According to DFT (r2SCAN), MnPd3Zn4 (P4/mmm) (+2% biaxial strain in the (001) plane, other dimensions held) has a total magnetic moment per atom of 0.43 μB/atom.
According to DFT-LDA, AgCo4Ni3 (P3m1) has a total magnetic moment per atom of 1.00 μB/atom.
According to revTPSS, HfMnRhNi (F-43m) has a total magnetic moment per atom of 1.09 μB/atom.
At the WC level, Zr4VC4 (I4/m) shows a total magnetic moment per atom of 0.06 μB/atom.
According to hybrid DFT (HSE06), Mn4ZnGaN2 (P-6m2) has a total magnetic moment per atom of 2.08 μB/atom.
According to HISS, URh2Si2 (I4/mmm) has a total magnetic moment per atom of 0.00 μB/atom.
At the hybrid DFT (HSE06) level, La3NdTe4Cl4 (P-1) shows a total magnetic moment per atom of 0.25 μB/atom.
At the DFT-LDA level, Ca2FeTaO6 (P4/mmm) shows a total magnetic moment per atom of 0.34 μB/atom.
According to DFT (PBEsol), FeSnAl (I4mm) (on the lattice of FeGaAl) has a total magnetic moment per atom of 0.25 μB/atom.
According to r2SCAN-L, VHf2SeS5 (Cm) (at 2 GPa) has a total magnetic moment per atom of 0.11 μB/atom.
At the DFT (PBEsol) level, Ag2FeSnS4 (Fmm2) shows a total magnetic moment per atom of 0.00 μB/atom.
According to DFT (PBEsol), CaMnRuGe2 (I-4m2) (spins 120° spiral) has a total magnetic moment per atom of 0.00 μB/atom.